Simulation summary

Task: estimate the r²SCAN+rVV10 result for Si(OEt)4 adsorbed on bare GaAs(110) (coverage 0.74 per nm², intact).
Answer: shortest O-Ga bond length between adsorbate and surface 2.18 Å, largest C-O bond length change upon adsorption 0.042 Å and largest Si-O bond length change upon adsorption 0.039 Å